First-principles data

otherwise H-saturated Si(001)(2×1), reaction SnH3* → SnH* + H2(g) (elimination from an adsorbed fragment; the group's H leaves with one of its own H atoms) at the two atoms of one dimer (Si-SnH3 and Si-H), surface supercell of 2.36 nm² by transition-state theory on RPBE//r²SCAN+rVV10 (remark: not checked against measurements; a higher saddle may lie on the way; a lower path may exist; the surface rearranged as it relaxed) → common logarithm of the reaction rate constant over the barrier (s⁻¹) at T = 400 °C 4.1, common logarithm of the reaction rate constant over the barrier (s⁻¹) at T = 600 °C 6.1, common logarithm of the reaction rate constant over the barrier (s⁻¹) at T = 800 °C 7.4, common logarithm of the reaction rate constant over the barrier (s⁻¹) at T = 1000 °C 8.2